Pd8Pt2NbTa (space group C2/m, #12); PET-OMat-S (machine-learned potential); lowest q = 0 optical phonon frequency ν_opt (minus sign if imaginary) 68.29 cm^-1
Sc3GaN (space group P63/mmc); HSE06; computed bandgap 0.0 eV
Pt4ZnCuAl2 (space group Cmmm); r²SCAN; computed bandgap 0.0 eV
Mg2SeTe (space group R-3m); WC; E_f -1.1 eV atom⁻¹
SbAsO4 (space group I41md); r²SCAN (remark: without LO-TO splitting); highest phonon wavenumber at q = 0 (without LO–TO splitting) 757 cm^-1
Al3Mn4Si (space group P4/mmm, #123); PBEsol+DMFT; computed bandgap 0.0 eV
Si4GeC3 (space group P-43m, #215); LDA; mean atomic volume 12 Å³/atom
SnNb5 (space group Cmmm, #65); GGA-PBEsol; room-temperature resistivity 45 μΩ-cm